1. Gd₃VO₅(OH)₃ [#11]: r²SCAN+U magnetic moment 0.00 μ_B/atom
2. Rh₂NbSn [#139]: DFT (r2SCAN) magnetic moment 0.14 μ_B/atom
3. LiTl₂EuCl₆ [#14]: r²SCAN+rVV10 magnetic moment 0.00 μ_B/atom
4. L21 Co₂ZnGe: DFT (r2SCAN) magnetic moment 0.00 μ_B/atom
5. PbCeCu₂Cl₈ [#2]: r²SCAN+rVV10 magnetic moment 0.00 μ_B/atom
6. MnIn₂SnO₆ [#148]: r²SCAN+U magnetic moment 0.00 μ_B/atom
7. KCo₂SbCl₈ [#148]: r²SCAN+U+rVV10 magnetic moment 0.00 μ_B/atom
8. CaCuF₄ [#88]: DFT (r2SCAN) magnetic moment 0.00 μ_B/atom
9. Ba2UMoO6 [Fm-3m]: r²SCAN+U magnetic moment 0.00 μ_B/atom
10. AgFe(CO3)2 [R-3]: r²SCAN+U magnetic moment 0.00 μ_B/atom
11. K2Co3AcF12 [R-3]: r²SCAN+U magnetic moment 0.56 μ_B/atom
12. Y3PtSi3 [Imm2]: DFT (r2SCAN) magnetic moment 0.04 μ_B/atom
13. Co₉Si₄B₂ [#121]: DFT (r2SCAN) magnetic moment 0.42 μ_B/atom
14. Fe₂NiPd [#123]: DFT (r2SCAN) magnetic moment 1.76 μ_B/atom
15. K₂CoSnO₄ [#82]: r²SCAN+U magnetic moment 0.38 μ_B/atom
16. Na₂MnGeBr₆ [#146]: r²SCAN+U+rVV10 magnetic moment 0.00 μ_B/atom
17. Na₄UHf₃S₈ [#166]: DFT (r2SCAN) magnetic moment 0.00 μ_B/atom
18. Cu2MnGaTe4 [I-42m]: r²SCAN+rVV10 magnetic moment 0.50 μ_B/atom
19. Ni7Sn [Fm-3m]: DFT (r2SCAN) magnetic moment 0.48 μ_B/atom
20. Co₂P₃O₁₀ [#11]: r²SCAN+U magnetic moment 0.00 μ_B/atom
21. Rb₄Ce₃BiTe₈ [#166]: r²SCAN+rVV10 magnetic moment 0.19 μ_B/atom
22. SrOsTeO6 [P312]: DFT (r2SCAN) magnetic moment 0.00 μ_B/atom
23. Pu₂F₅ [#15]: r²SCAN+U magnetic moment 0.00 μ_B/atom
24. Mn₂Pd₄InSn [#166]: DFT (r2SCAN) magnetic moment 1.11 μ_B/atom
25. Ti₅Nb [#38]: DFT (r2SCAN) magnetic moment 0.00 μ_B/atom
26. RbLiPuO₃ [#11]: r²SCAN+U magnetic moment 0.67 μ_B/atom
27. Sr₇Ca [#187]: DFT (r2SCAN) magnetic moment 0.01 μ_B/atom
28. Ti₃Ga [#139]: DFT (r2SCAN) magnetic moment 0.00 μ_B/atom
29. CaNi3Cu2 [P6/mmm]: DFT (r2SCAN) magnetic moment 0.10 μ_B/atom
30. Sc₄IrBi₂ [#140]: DFT (r2SCAN) magnetic moment 0.14 μ_B/atom
31. Tl₃Ac₂UTe₆ [#12]: r²SCAN+rVV10 magnetic moment 0.00 μ_B/atom
32. La6Ge2VS14 [P3]: DFT (r2SCAN) magnetic moment 0.00 μ_B/atom